DFT results

* low-density non-crystalline InGaZnO<sub>4</sub> (mass density 4.75 g/cm³), Zn atom (bonded to 4 O at 1.87 to 2.10 Å), defect-free quenched configuration #3: LAK on r2SCAN geometries (remark: such values missed their lab check; a learned potential made the glass) ⁶⁷Zn quadrupolar coupling constant C_Q -32.0 MHz